DFT results

Compound, Symmetry, System, Theory, Result
InAlWO6, P-31c, "+2.4% biaxial strain in the (11-20) plane, other dimensions held", HSE06, calculated smallest direct gap 4.059 eV
Zn7HgSe7Te, P3m1, "+2% uniaxial strain along [0001], other dimensions held", HSE06, "calculated smallest direct gap 0.949 eV; energy relative to the unstrained cell 3.135 meV/atom; uniaxial stress, positive in tension 2.206 GPa"
In5AlP4As2, "P3m1, No. 156", +2% biaxial strain in the (11-20) plane, HSEsol, calculated smallest direct gap 0.621 eV
Ti2PtS6, "P-3m1, No. 164", -, r2SCAN+rVV10, calculated smallest direct gap 0.569 eV
Cu2CdSiSe4, "I-42m, No. 121", on the lattice of Cu2CdGeSe4, HSE06, calculated smallest direct gap 1.437 eV; median energy of the optical transitions 5.484 eV
NaSeO4, P-1, -, N12-SX, calculated smallest direct gap 5.300 eV
NaBeAs, "P4/nmm, No. 129", -, PBE0, calculated smallest direct gap 2.759 eV
Ag4WO5, "I4/m, No. 87", "+2% biaxial strain in the (001) plane, other dimensions held", HSE06, calculated smallest direct gap 1.063 eV
CaCu2Te2, "P-3m1, No. 164", -, HSE12s, calculated smallest direct gap 2.396 eV; hole mass (harmonic mean over directions) 0.271 m_e
CuAgC8N6, "Cm, No. 8", -, LDA, calculated smallest direct gap 2.877 eV
2H-YCuO2, -, -, r2SCANh, calculated smallest direct gap 3.834 eV; median energy of the optical transitions 7.965 eV
Ga2TaSbO8, "Cmmm, No. 65", at 12 GPa, r2SCAN0, calculated smallest direct gap 4.939 eV